Au2Cu3 (I4/mmm), at 6 GPa by OFR2 => density of electronic states g(E) within roughly 0.2 eV on either side of the Fermi level 0.284 states/eV per atom
Mg4IrRhGe2 (P-6m2) by optB88-vdW => density of electronic states g(E) within roughly 0.2 eV on either side of the Fermi level 0.332 states/eV per atom
Ni3AuSn2 (P6/mmm) by HSE => density of electronic states g(E) within roughly 0.2 eV on either side of the Fermi level 0.407 states/eV per atom
Pb3CGe2 (I-4m2) by HSE => density of electronic states g(E) within roughly 0.2 eV on either side of the Fermi level 0.206 states/eV per atom, Hill-averaged shear modulus GH 26.86 GPa, Hill-averaged Young's modulus 68.96 GPa, elastic stiffness coefficient c11 90.48 GPa, elastic stiffness coefficient c12 30.77 GPa, elastic stiffness coefficient c13 39.66 GPa
AgIn (C2/m) by r²SCAN-L => density of electronic states g(E) within roughly 0.2 eV on either side of the Fermi level 0.326 states/eV per atom, mean magnitude of the group velocity on the Fermi surface 12.02 10⁵ m/s
Ta3InC (Cmcm) by optB88-vdW => density of electronic states g(E) within roughly 0.2 eV on either side of the Fermi level 0.419 states/eV per atom
IrCuZn4Si2 (P-6m2) by mBEEF => density of electronic states g(E) within roughly 0.2 eV on either side of the Fermi level 0.262 states/eV per atom
NbRh (P4/mmm), +0.8% biaxial strain in the (100) plane by SCAN => density of electronic states g(E) within roughly 0.2 eV on either side of the Fermi level 0.779 states/eV per atom, mean magnitude of the group velocity on the Fermi surface 6.363 10⁵ m/s, E_strain 2.521 meV atom⁻¹, mean biaxial stress (tension positive) 4.008 GPa
CoAuSn4 (P4/mmm) by r²SCAN => density of electronic states g(E) within roughly 0.2 eV on either side of the Fermi level 0.471 states/eV per atom, Drude plasma energy ħω_p averaged over directions 4.919 eV, free-carrier plasma energy in the ab plane 4.862 eV, Drude plasma frequency for light polarized along c 5.031 eV, product of resistivity and electron mean free path, averaged over directions 15.52 10⁻¹⁶ Ω m², basal-plane resistivity scaling figure of merit (ρ0λ) 16.41 10⁻¹⁶ Ω m²
NbPd2 (Immm), at 4 GPa by TM => density of electronic states g(E) within roughly 0.2 eV on either side of the Fermi level 0.604 states/eV per atom, mean magnitude of the group velocity on the Fermi surface 5.618 10⁵ m/s
WC-type MoN, +3.6% shear strain between [11-20] and [0001] by HSE => density of electronic states g(E) within roughly 0.2 eV on either side of the Fermi level 0.450 states/eV per atom, mean magnitude of the group velocity on the Fermi surface 7.390 10⁵ m/s, E_strain 6.261 meV atom⁻¹, τ 5.448 GPa
NaMnSe2 (I-4m2) by GGA-PBEsol => density of electronic states g(E) within roughly 0.2 eV on either side of the Fermi level 0.345 states/eV per atom, mean magnitude of the group velocity on the Fermi surface 3.858 10⁵ m/s, spin polarization near the Fermi level 98.91 %, Hill-averaged shear modulus GH 8.79 GPa, Hill-averaged Young's modulus 24.44 GPa, elastic stiffness coefficient c11 59.76 GPa
IrAgCu2 (P4/mmm), at 5 GPa by MVS => density of electronic states g(E) within roughly 0.2 eV on either side of the Fermi level 0.806 states/eV per atom, mean magnitude of the group velocity on the Fermi surface 3.768 10⁵ m/s
TaNbGe2Si2 (Amm2) by r²SCAN+SOC => density of electronic states g(E) within roughly 0.2 eV on either side of the Fermi level 0.278 states/eV per atom
HfWGa (Imma) by r²SCAN+SOC => density of electronic states g(E) within roughly 0.2 eV on either side of the Fermi level 0.637 states/eV per atom
Ag2RhCu (P4mm) by r²SCAN => density of electronic states g(E) within roughly 0.2 eV on either side of the Fermi level 0.751 states/eV per atom, mean magnitude of the group velocity on the Fermi surface 4.001 10⁵ m/s, spin polarization near the Fermi level -49.86 %, maximum local spin moment 0.669 Bohr magnetons, Drude plasma energy ħω_p averaged over directions 5.890 eV, free-carrier plasma energy in the ab plane 6.165 eV
Ta2MoSi (P42/mmc) by BEEF-vdW => density of electronic states g(E) within roughly 0.2 eV on either side of the Fermi level 0.469 states/eV per atom
WRh2Al (I4/mmm) by HSE => density of electronic states g(E) within roughly 0.2 eV on either side of the Fermi level 0.739 states/eV per atom, mean magnitude of the group velocity on the Fermi surface 3.342 10⁵ m/s
Mo6N (P-31m) by SCAN => density of electronic states g(E) within roughly 0.2 eV on either side of the Fermi level 0.807 states/eV per atom
Ti2N (Pnnm), on the lattice of Zr2N by DFT-LDA => density of electronic states g(E) within roughly 0.2 eV on either side of the Fermi level 0.665 states/eV per atom
Hf3C2 (R-3m) by LDA (VWN) => density of electronic states g(E) within roughly 0.2 eV on either side of the Fermi level 0.470 states/eV per atom
Rh3PtGa2 (P2/m), +1% biaxial strain in the (001) plane by HSE => density of electronic states g(E) within roughly 0.2 eV on either side of the Fermi level 0.487 states/eV per atom, E_strain 3.352 meV atom⁻¹, mean biaxial stress (tension positive) 3.579 GPa
TaPt2 (Immm), at 12 GPa by r²SCAN => density of electronic states g(E) within roughly 0.2 eV on either side of the Fermi level 0.465 states/eV per atom, mean magnitude of the group velocity on the Fermi surface 6.745 10⁵ m/s
BaMgAg2 (R-3m) by HSE => density of electronic states g(E) within roughly 0.2 eV on either side of the Fermi level 0.472 states/eV per atom, mean magnitude of the group velocity on the Fermi surface 7.053 10⁵ m/s